| Compound | Symmetry | System | Method | Calculated energy band gap [eV] | expt. |
|---|---|---|---|---|---|
| B2O3 | P1 | - | HSE06 | 8.31 | B2O3 (α, hexagonal, P3121): band gap 9.0 eV |
| Ca6F24Pd5Rh | Fmmm | - | HSE06 | 2.94 | - |
| BiCaFeO4 | Pca2_1 | - | r²SCAN+U | 2.81 | - |
| CoSe2 | Pnma | spin polarization neglected | r²SCAN | 0.00 | CoSe2 (phase not stated): band gap 0 eV (a metal, no gap) |
| AgGeBr3 | P1 | - | HSE06 | 2.97 | - |
| O3ScV | R-3 | - | HSE06 | 2.96 | - |
| Ca2TaTe4 | P2/m | - | r²SCAN | 0.00 | - |
| AlC14Cr3Mg14O48 | R3 | - | r²SCAN | 1.80 | - |
| Be3P4Zn3 | Pm | - | HSE06 | 1.05 | - |
| Br6CaCl6Cr3CsRb3 | P1 | - | HSE06 | 2.89 | - |
| ScCrF5 | C2/c | - | r²SCAN+U | 2.94 | - |
| CrVO4-type AlO4P | - | - | DD-RSH-CAM | 9.65 | AlO4P (phase not stated): optical gap 8.1 eV |